Task: estimate the r2SCAN result for the (110) surface of HfTi4C2N3 (space group I4mm) (8.6 Å film).
Answer: E_vac − E_F 3.0 eV

Q: What does PBEsol give for the (110) facet of intermetallic Pt2Ni3 (space group I4/mmm, No. 139) (slab thickness = 5.7 Å)?
A: The E_vac − E_F is 5.4 eV.

Task: estimate the rMS-RPBEl result for an isolated sheet of Hf2Ti2VSe10 (hafnium titanium vanadium selenide).
Answer: E_vac − E_F 5.3 eV

Q: What does r2SCAN+D3(BJ)-ATM+SOC give for the (100) facet of Rh2BaGeP (space group I4mm, No. 107) (slab thickness = 8.0 Å)?
A: The E_vac − E_F is 3.9 eV.

Q: What does r2SCAN give for the (110) facet of intermetallic RuCoCuAl (space group F-43m, No. 216) (slab thickness = 8.2 Å)?
A: The E_vac − E_F is 4.6 eV.

Q: What does vdW-DF2 give for the (001) facet of Sc5Bi4Se (scandium bismuth selenide) (space group I4/mmm, No. 139) (slab thickness = 14.6 Å)?
A: The E_vac − E_F is 3.9 eV.

Task: estimate the PBEsol result for a (110) surface slab of intermetallic DyAl (thickness ≈ 10 Å).
Answer: E_vac − E_F 3.2 eV

Q: What does MGGAC give for the (001) surface of PdSbF6 (space group Fm-3m) (8.3 Å film)?
A: The E_vac − E_F is 6.5 eV.

Task: estimate the HSE06 result for the (100) facet of intermetallic Hf5NbIn2 (space group I4/mmm, No. 139) (slab thickness = 10.8 Å).
Answer: E_vac − E_F 4.1 eV

Task: estimate the HSE06 result for the (110) facet of intermetallic Cu2Al5 (space group I4/mmm, No. 139) (slab thickness = 9.9 Å).
Answer: E_vac − E_F 4.5 eV

Q: What does PBEsol give for the (110) facet of intermetallic TaRu2In (space group Fm-3m, No. 225) (slab thickness = 4.5 Å)?
A: The E_vac − E_F is 4.7 eV.

Q: What does PBEsol give for the (110) facet of intermetallic Ti2Rh (space group I4/mmm, No. 139) (slab thickness = 10.7 Å)?
A: The E_vac − E_F is 4.2 eV.

Q: What does HSE06 give for the (100) facet of intermetallic PtCu2Al (space group I-4m2, No. 119) (slab thickness = 7.5 Å)?
A: The E_vac − E_F is 4.6 eV.

Task: estimate the WC result for the (100) facet of intermetallic TaRhNiZn (space group I-4m2, No. 119) (slab thickness = 3.9 Å).
Answer: E_vac − E_F 4.2 eV

Q: What does BLYP give for a (010) surface slab of La2C2O (about 9 Å thick, orientation given in the ordered crystal's axes, with nitrogen in place of the outermost carbon)?
A: The E_vac − E_F is 1.2 eV.

Q: What does r2SCAN give for the (100) surface of LaZnSi (space group I-4m2) (6.3 Å film)?
A: The E_vac − E_F is 3.3 eV.

Q: What does HSE12s give for the (110) facet of Sc5SiS4 (space group I4/m, No. 87) (slab thickness = 11.6 Å)?
A: The E_vac − E_F is 2.5 eV.

Task: estimate the HSE06 result for the (110) facet of intermetallic TiV5 (space group C2/m, No. 12) (slab thickness = 10.9 Å).
Answer: E_vac − E_F 3.8 eV

Q: What does HSE06 give for the (001) facet of intermetallic FeRh2Al8 (space group Immm, No. 71) (slab thickness = 5.3 Å) (remark: not the ground state)?
A: The E_vac − E_F is 4.3 eV.

Q: What does HISS give for the (100) facet of intermetallic La3Pd (space group Pnma, No. 62) (slab thickness = 3.6 Å)?
A: The E_vac − E_F is 3.0 eV.

Task: estimate the r2SCAN+D3(BJ) result for the (111) facet of Sc6In2O (scandium indium oxide) (space group Fm-3m, No. 225) (slab thickness = 15.4 Å).
Answer: E_vac − E_F 3.9 eV

Q: What does SOGGA give for a (110) surface slab of intermetallic PdAu8 (~12 Å thick ({100} of the parent cubic lattice))?
A: The E_vac − E_F is 5.2 eV.

Q: What does EV93 give for the (100) surface of Ni4GeSi (space group Pmn21) (7.5 Å film)?
A: The E_vac − E_F is 4.4 eV.

Task: estimate the r2SCAN result for the (110) facet of intermetallic V5MoFe4 (space group P4/mmm, No. 123) (slab thickness = 6.2 Å) (remark: doubtful).
Answer: E_vac − E_F 4.5 eV

Q: What does PBEsol give for the (101) facet of intermetallic CaSc4Ga5 (space group P4/mmm, No. 123) (slab thickness = 9.9 Å)?
A: The E_vac − E_F is 3.6 eV.

Task: estimate the r2SCAN+SOC result for the (100) facet of intermetallic LaRh4In6 (space group I-42m, No. 121) (slab thickness = 10.3 Å).
Answer: E_vac − E_F 4.1 eV

Q: What does r2SCAN give for the (010) facet of Nb2Hf2CN2 (space group Imm2, No. 44) (slab thickness = 11.1 Å)?
A: The E_vac − E_F is 3.2 eV.

Q: What does rMS-RPBEl give for the (11-20) surface of YNiCuZn (space group R3m) (4.1 Å film)?
A: The E_vac − E_F is 3.8 eV.

Task: estimate the PBEsol result for the (010) facet of intermetallic AgCu9 (space group C2/m, No. 12) (slab thickness = 5.4 Å).
Answer: E_vac − E_F 4.7 eV

Q: What does HISS give for the (010) surface of Pd4Cu3In2 (space group C2/m) (6.0 Å film)?
A: The E_vac − E_F is 4.6 eV.

Task: estimate the r2SCAN result for the (11-20) facet of mitrofanovite Pt3Te4 (slab thickness = 8.0 Å).
Answer: E_vac − E_F 4.8 eV

Task: estimate the HISS result for the (010) facet of Ba6O5F (space group C2/m, No. 12) (slab thickness = 11.6 Å).
Answer: E_vac − E_F 2.6 eV